Simulation summary

## C15 LaNi2 [Fd-3m]
r2SCAN results
crystallographic density Dx: 8.71 g/cm^3
formation energy ΔEcp relative to the most competing phases: 25 meV/atom
cohesive energy of the solid: 4.66 eV per atom
DOS at the Fermi level: 0.50 per eV per atom

## rhombohedral ordered ZnTe0.5Se0.5 [R3m]
r2SCAN+rVV10 results
crystallographic density Dx: 5.55 g/cm^3
formation energy ΔEcp relative to the most competing phases: 31 meV/atom
cohesive energy of the solid: 2.79 eV per atom

## orthorhombic Ag3IBr2 [Immm]
r2SCAN results
crystallographic density Dx: 6.57 g/cm^3
formation energy ΔEcp relative to the most competing phases: 15 meV/atom
cohesive energy of the solid: 2.48 eV per atom

## CaCu2S2 [P42/m]
r2SCAN results
crystallographic density Dx: 3.91 g/cm^3
formation energy ΔEcp relative to the most competing phases: 55 meV/atom
cohesive energy of the solid: 4.22 eV per atom

## orthorhombic Ba2Ca2SnSbF [Cmcm]
r2SCAN results
crystallographic density Dx: 4.59 g/cm^3
cohesive energy of the solid: 3.86 eV per atom

## orthorhombic Y2CoGe6 [Amm2]
r2SCAN results
crystallographic density Dx: 6.48 g/cm^3
cohesive energy of the solid: 4.50 eV per atom
DOS at the Fermi level: 0.43 per eV per atom

## tetragonal Hf2NiGa8 [P4/mmm]
r2SCAN results
crystallographic density Dx: 9.07 g/cm^3
formation energy ΔEcp relative to the most competing phases: 30 meV/atom
cohesive energy of the solid: 4.01 eV per atom
DOS at the Fermi level: 0.28 per eV per atom

## monoclinic Cu2ZnSiO4 [C2/c]
r2SCAN results
crystallographic density Dx: 5.79 g/cm^3
formation energy ΔEcp relative to the most competing phases: 101 meV/atom
cohesive energy of the solid: 4.81 eV per atom

## tetragonal WPt [P4/mmm]
PBE results
crystallographic density Dx: 20.19 g/cm^3
cohesive energy of the solid: 7.14 eV per atom
DOS at the Fermi level: 0.73 per eV per atom

## BaCN2 [I4/mcm]
r2SCAN results
crystallographic density Dx: 4.51 g/cm^3
formation energy ΔEcp relative to the most competing phases: -444 meV/atom
cohesive energy of the solid: 5.75 eV per atom
measured: BaCN2 (orthorhombic, Pn21a or Pnma): density = 3.11 g/cm³ (single crystal, X-ray density, X-ray diffraction)

## delafossite CuTaN2 [R-3m]
r2SCAN results
crystallographic density Dx: 9.15 g/cm^3
formation energy ΔEcp relative to the most competing phases: 149 meV/atom
cohesive energy of the solid: 6.06 eV per atom

## ScPdSb [P4/nmm]
r2SCAN+rVV10 results
crystallographic density Dx: 7.57 g/cm^3
cohesive energy of the solid: 4.83 eV per atom
DOS at the Fermi level: 0.158 per eV per atom

## tetragonal LaPt2Sn2 [P4/nmm]
r2SCAN results
crystallographic density Dx: 11.19 g/cm^3
formation energy ΔEcp relative to the most competing phases: 15 meV/atom
cohesive energy of the solid: 5.34 eV per atom
DOS at the Fermi level: 0.53 per eV per atom

## orthorhombic LaNi4Al [Cmmm]
r2SCAN results
crystallographic density Dx: 7.58 g/cm^3
formation energy ΔEcp relative to the most competing phases: -17 meV/atom
cohesive energy of the solid: 4.76 eV per atom
DOS at the Fermi level: 0.37 per eV per atom

## orthorhombic MgRhSi [Pnma]
r2SCAN results
crystallographic density Dx: 5.62 g/cm^3
formation energy ΔEcp relative to the most competing phases: -67 meV/atom
cohesive energy of the solid: 4.69 eV per atom
DOS at the Fermi level: 0.37 per eV per atom

## trigonal K3InV2O8 [P-3m1]
r2SCAN results
crystallographic density Dx: 3.54 g/cm^3
formation energy ΔEcp relative to the most competing phases: -19 meV/atom
cohesive energy of the solid: 5.05 eV per atom